DFT results

Cd2HgS3 [I-4m2] was studied in GGA-PBEsol, where its lowest q = 0 optical phonon frequency ν_opt (minus sign if imaginary) equals 32.49 cm-1, its average κL at 300 K equals 2.110 W/m·K, its in-plane (⊥ c) lattice thermal conductivity at 300 K equals 2.528 W/m·K and its direction-averaged lattice contribution to the thermal conductivity at 300 K with every element isotopically pure equals 2.142 W/m·K.